Computed values

compound & symmetry & functional & average distance between Se and its 6 nearest neighbours [Å] \\
\hline
Mg3SeTe2 & C2/m & r2SCAN & 2.817 \\